First-principles data

Formula  Symmetry  System  Method  Specific surface energy [J/m²]
ordered NaCl0.8Br0.2(010) surface  C2/m  4.0 Å film  DFT-PBEsol  0.29